Calculated properties

OFR2 run on BaErB₂O₆ (No. 148) (remark: doubtful: the cells may be in different spin or electronic states, so their differences needn't come from the stated change) finished: theoretical band gap = 0.19 eV
r2SCAN+D3(BJ) run on TaWS₂Se₂ (No. 156), (0001) in-plane biaxial strain of +3% finished: lowest optical phonon at the zone centre (negative if imaginary) = 20.10 cm⁻¹
PBEsol run on AgHg2AlS4 (I-42m) finished: formation energy = -0.48 eV/atom
LDA run on MgAuCu₂ (No. 139) finished: formation energy = -0.24 eV/atom
r²SCAN run on Na₂PbSe₂O₈ (No. 166) finished: volume = 13.7 Å³/atom
PBEsol run on Cu₃VSe₃Te (No. 160) finished: elastic constant C13 = 28.19 GPa, elastic constant C33 = 69.81 GPa, elastic constant C44 = 26.92 GPa, Poisson's ratio (Hill average) = 0.258, longitudinal speed of sound in a polycrystal = 3.522 km/s, transverse speed of sound in a polycrystal = 2.011 km/s
HISS run on NbPd (No. 51) finished: lowest optical phonon at the zone centre (negative if imaginary) = 12.02 cm⁻¹
r²SCAN run on Mo₂SiGe (No. 38) finished: volume = 14.7 Å³/atom
r2SCAN+D3(BJ) run on chalcopyrite CuBSe₂, (001) in-plane biaxial strain of +0.5% finished: volume = 16.7 Å³/atom
BEEF-vdW run on GaAl3N3Sb (P3m1) finished: formation energy = -0.88 eV/atom
PBEsol run on SnHfSi2O8 (Cmmm) finished: long-wavelength refractive index (mean over directions) = 2.050
PBEsol run on Ga₂PN (No. 8) finished: volume = 15.4 Å³/atom
PBE0 run on In5AlP4Sb2 (P3m1), +0.75% uniaxial strain along [1-100] (remark: doubtful) finished: theoretical smallest direct gap = 0.439 eV
r2SCAN+D3(BJ) run on Ti2SSe3 (Pm), -1.5% uniaxial strain along [100] finished: volume = 20.9 Å³/atom
r2SCAN+SOC run on MgRh5 (R32), +2.4% biaxial strain in the (0001) plane finished: density of states within about 0.2 eV of the Fermi level = 1.411 states/eV per atom, energy relative to the unstrained cell = 18.13 meV/atom, mean in-plane stress, positive in tension = 8.087 GPa
r²SCAN run on Sr₂IrRuFe₂Ge₄ (No. 21) finished: mean distance from Ir to its 4 nearest neighbours = 2.475 Å
HSEsol run on SbTe₅ (No. 10) finished: lowest optical phonon at the zone centre (negative if imaginary) = -57.58 cm⁻¹
r²SCAN run on rock-salt barium oxide, (001) in-plane biaxial strain of +1.2% finished: energy relative to the unstrained cell = 2.647 meV/atom, mean in-plane stress, positive in tension = 1.602 GPa
PBEsol run on LaAgMgAl₄ (No. 123), keeping the LaAgMgIn₄ lattice (remark: without LO-TO splitting) finished: highest zone-center phonon frequency = 224 cm-1
B3PW91 run on PbSi5 (C2/m), +1.2% biaxial strain in the (001) plane finished: theoretical band gap = 1.05 eV
vdW-DF2 run on NaBaScWO₆ (No. 216) finished: shear modulus (Hill average) = 78.28 GPa, Young's modulus (Hill average) = 198.0 GPa, elastic constant C11 = 264.1 GPa, elastic constant C12 = 78.23 GPa, elastic constant C44 = 69.79 GPa
r2SCAN+D3(BJ) run on ZrSn₂S₂Se₄ (No. 156) finished: lowest optical phonon at the zone centre (negative if imaginary) = 20.13 cm⁻¹
r²SCAN run on K₃AlP₂ (No. 72), +2.4% (001) biaxial strain, out-of-plane dimension fixed finished: energy relative to the unstrained cell = 5.156 meV/atom, mean in-plane stress, positive in tension = 1.122 GPa
r²SCAN run on Cd₄HgS₄Te (No. 119) finished: density = 5.512 g/cm³, mean distance to the nearest neighbour = 2.585 Å, lattice constant a = 4.284 Å, lattice constant c = 29.75 Å, mean distance from the Hg site to its 4 nearest neighbours = 2.577 Å